formula, space group, system, functional, unit cell dimension a [Å], unit-cell edge length b [Å], lattice parameter c [Å], average nearest-neighbor distance at the 4-coordinate dopant site [Å], per-atom volume change ΔV/V_0 [%]
Ge₃Si₅, "Pm, No. 6", "point defect As(Si) (site 1 of 5), substitution level 1/20", r2SCAN, 5.511, 3.912, 7.799, 2.451, 0.114